With rev-vdW-DF2, we obtain for a N substitutional on Te in niobium telluride Nb<sub>5</sub>Te<sub>4</sub> in I4/m, No. 87 (1/12 substitution) a N(E) within ~0.4 eV of E<sub>F</sub> of 0.591 states/eV per atom.

With r²SCAN, we obtain for ordered Ta<sub>0.75</sub>Nb<sub>0.25</sub>AsSe in C2, No. 5 a N(E) within ~0.4 eV of E<sub>F</sub> of 0.480 states/eV per atom.